First-principles data

crystal, space group, method, remark, E_f [eV per atom]
TaMnIr2, I-4m2, PET-OMat-S (machine-learned potential), not the ground state, -0.44
ordered Ge0.75Sn0.25Te, "I-42m, #121", rVV10, doubtful: it includes the strain energy of another functional's geometry, 0.13